First-principles data

1. 3C-SiC (F-43m), Na on Si's site, neutral, 3 unpaired electrons: HSE06 (remark: from a small supercell, whose images affect the defect strongly) isotropic on-site force constant of Na 7.9 eV/Å²
2. the product complex of the gas-phase protolysis Hf(CH3O)4 + HCl → Hf(CH3O)3Cl + CH3OH, singlet: ωB97X-D3(BJ) H–O distance (bond formed in the reaction) 0.97 Å, Mayer bond order for the hydrogen–oxygen bond established in the course of the reaction 0.94
3. gas-phase reaction [ZrF4]2 → 2 ZrF4: a collision-limit estimate on ωB97M(2)//PBE0-D3(BJ) (remark: not checked against measurements) log10 of the upper-bound first-order rate constant (s⁻¹) in the high-pressure limit at 200 °C 6.6, log10 of the upper-bound first-order rate constant (s⁻¹) in the high-pressure limit at 300 °C 8.5, log10 of the upper-bound first-order rate constant (s⁻¹) in the high-pressure limit at 400 °C 9.9
4. theta-TaN (P-6m2): r2SCAN + Boltzmann transport with electron-phonon scattering (remark: this method missed its lab check; its Fermi surface is small, so slight doping could change this greatly) electron-phonon resistivity at 295 K along [100] 27.5 μΩ·cm, ρc(295 K), phonon-limited 44.8 μΩ·cm, phonon-limited ρ (295 K, from direction-averaged σ) 31.6 μΩ·cm, phonon-limited electron mean free path at 295 K, calculated as ρλ divided by the phonon-limited resistivity 77.5 nm